Calculated properties

Within r2SCAN meta-GGA, tetragonal strontium calcium titanium oxide SrCaTiO4 in P4/nmm, #129 is found to have an atomic volume of 13.0 Å³ per atom.
orthorhombic lutetium indium silicide Lu2InSi2 (320) in Pbam, #55 was studied in r2SCAN meta-GGA, where its specific surface energy equals 1.00 J/m².
Within r2SCAN meta-GGA, triclinic thallium metavanadate in P-1, #2 is found to have a net spin moment of 0.00 μB per atom.
tetragonal Ir2Ru2BaCsAs4 in P-4m2, #115 was studied in r2SCAN meta-GGA, where its net spin moment equals 0.00 μB per atom.
Within r2SCAN meta-GGA, cubic niobium cobalt silicide NbCoSi in F-43m, #216 is found to have a computed band-gap energy of 1.08 eV.
orthorhombic barium aluminum sulfide BaAl4S7 (111) in Pmn21, #31 was studied in r2SCAN meta-GGA, where its specific surface energy equals 0.57 J/m².
Within r2SCAN meta-GGA, cubic Sr-Zn compound SrZn12 (100) in Fm-3c, #226 is found to have a specific surface energy of 1.07 J/m².
Within r2SCAN meta-GGA, tetragonal copper niobium oxide Cu6NbO8 (112) in I422, #97 is found to have a specific surface energy of 0.47 J/m².
triclinic lanthanum platinum iodide La6PtI10 in P-1, #2 was studied in r2SCAN+rVV10, where its ρ equals 5.62 g/cc, its formation energy with respect to competing phases equals 93 meV/atom and its atomization energy per atom equals 4.21 eV atom⁻¹.
tetragonal molybdenum gold silicide Mo3Au2Si4 (001) in I4/mmm, #139 was studied in r2SCAN meta-GGA, where its specific surface energy equals 1.38 J/m².
Within r2SCAN meta-GGA, cubic thallium copper gold oxide TlCu4Au3O12 in Im-3, #204 is found to have a ρ of 9.93 g/cc, a formation energy with respect to competing phases of 38 meV/atom and an atomization energy per atom of 3.56 eV atom⁻¹.
monoclinic MoBi23As7Te24Se in Cm, #8 was studied in r2SCAN+rVV10, where its formation energy from the elements equals -0.13 eV atom⁻¹.